Simulation summary

According to r2SCAN, Ir₂Zr₃Y(001) (space group Pmc2₁, No. 26) (Zr termination above Ir, Ir, Zr and Zr and, on the other side, Y termination above Zr) has a mean surface energy γ of 1.76 J/m2 and an isotropic part of the mean tensile surface stress of 2.7 N/m.
At the r2SCAN level, IrRhVMg(100) (space group P4mm, No. 99) (half a plane of RhIr termination above MgV) shows a vertical relaxation of surface rhodium (negative towards the centre of the slab) of -0.20 angstrom and a vertical relaxation of surface iridium (negative towards the centre of the slab) of -0.12 angstrom.
At the r²SCAN with HSE06 band edges level, Al on Zr's site in ZrGe2O6 (space group C2/c) (in the growth that favours it most) shows a formation energy in the +1 charge state with the Fermi level at the valence band maximum of 1.08 eV, a formation energy in the 0 charge state with the Fermi level at the valence band maximum of 2.14 eV and a formation energy in the -1 charge state with the Fermi level at the valence band maximum of 3.75 eV.
According to r2SCAN, Sc₂AsS(0001) (space group R-3m, No. 166) (half a plane of S termination above Sc) has a workfunction of 4.41 eV.